{"formula": "ordered Tl₃Te₁.₅S₀.₅", "sg": "C2/m", "xc": "r2SCAN+rVV10", "average atomic basin volume of thallium from Bader analysis [Å³]": 30.1, "average atomic basin volume of tellurium from Bader analysis [Å³]": 38.4, "average atomic basin volume of sulfur from Bader analysis [Å³]": 27.3}
{"formula": "K₂NaBiSb₂", "sg": "Ibam", "xc": "r2SCAN+rVV10", "average atomic basin volume of potassium from Bader analysis [Å³]": 25.7, "average atomic basin volume of sodium from Bader analysis [Å³]": 10.9, "average atomic basin volume of bismuth from Bader analysis [Å³]": 34.6, "average atomic basin volume of antimony from Bader analysis [Å³]": 61.5}
{"formula": "NbVFe", "sg": "Amm2", "xc": "DFT (r2SCAN)", "average atomic basin volume of niobium from Bader analysis [Å³]": 16.1, "average atomic basin volume of vanadium from Bader analysis [Å³]": 12.4, "average atomic basin volume of iron from Bader analysis [Å³]": 14.6}
{"formula": "Mg7Ga2Al2", "sg": "P-1", "xc": "DFT (r2SCAN)", "average atomic basin volume of magnesium from Bader analysis [Å³]": 8.5, "average atomic basin volume of gallium from Bader analysis [Å³]": 40.9, "average atomic basin volume of aluminum from Bader analysis [Å³]": 43.2}
{"formula": "PbCo(SeO3)2", "sg": "Pna21", "xc": "r2SCAN+U", "average atomic basin volume of lead from Bader analysis [Å³]": 21.4, "average atomic basin volume of cobalt from Bader analysis [Å³]": 9.3, "average atomic basin volume of selenium from Bader analysis [Å³]": 14.8, "average atomic basin volume of oxygen from Bader analysis [Å³]": 13.3}
{"formula": "BaAlB₄O₈(OH)·H₂O", "sg": "C2/c", "xc": "DFT (r2SCAN)", "average atomic basin volume of barium from Bader analysis [Å³]": 24.0, "average atomic basin volume of aluminum from Bader analysis [Å³]": 3.4, "average atomic basin volume of hydrogen from Bader analysis [Å³]": 1.8, "average atomic basin volume of boron from Bader analysis [Å³]": 1.5, "average atomic basin volume of oxygen from Bader analysis [Å³]": 15.8}
{"formula": "Rb5K3H8", "sg": "R-3m", "xc": "r2SCAN+rVV10", "average atomic basin volume of rubidium from Bader analysis [Å³]": 31.2, "average atomic basin volume of potassium from Bader analysis [Å³]": 24.6, "average atomic basin volume of hydrogen from Bader analysis [Å³]": 20.8}
{"formula": "LaMgPd₂Ge₂", "sg": "P-3m1", "xc": "DFT (r2SCAN)", "average atomic basin volume of lanthanum from Bader analysis [Å³]": 22.9, "average atomic basin volume of magnesium from Bader analysis [Å³]": 5.6, "average atomic basin volume of palladium from Bader analysis [Å³]": 22.6, "average atomic basin volume of germanium from Bader analysis [Å³]": 21.6}
{"formula": "Cs2H2As2O7", "sg": "C2/c", "xc": "DFT (r2SCAN)", "average atomic basin volume of cesium from Bader analysis [Å³]": 36.6, "average atomic basin volume of hydrogen from Bader analysis [Å³]": 1.3, "average atomic basin volume of arsenic from Bader analysis [Å³]": 8.3, "average atomic basin volume of oxygen from Bader analysis [Å³]": 18.5}
{"formula": "ScPt₆Ga", "sg": "P4/mmm", "xc": "DFT (r2SCAN)", "average atomic basin volume of scandium from Bader analysis [Å³]": 9.0, "average atomic basin volume of platinum from Bader analysis [Å³]": 17.2, "average atomic basin volume of gallium from Bader analysis [Å³]": 10.4}
{"formula": "Mg₉InAl₂", "sg": "P4/mmm", "xc": "DFT (r2SCAN)", "average atomic basin volume of magnesium from Bader analysis [Å³]": 10.0, "average atomic basin volume of indium from Bader analysis [Å³]": 53.2, "average atomic basin volume of aluminum from Bader analysis [Å³]": 55.5}
{"formula": "BaPdSeO₆", "sg": "P312", "xc": "DFT (r2SCAN)", "average atomic basin volume of barium from Bader analysis [Å³]": 25.8, "average atomic basin volume of palladium from Bader analysis [Å³]": 11.3, "average atomic basin volume of selenium from Bader analysis [Å³]": 6.4, "average atomic basin volume of oxygen from Bader analysis [Å³]": 14.0}